Calculated properties

In2ZrI6 [R-3, rhombohedral], sheet, number of layers: 1
functional: rVV10
E_vac − E_CBM: 4.30 eV

Ta3Mn (110) surface [P4/mmm, tetragonal], d_slab = 8.8 Å
functional: r2SCAN
vacuum work function: 4.66 eV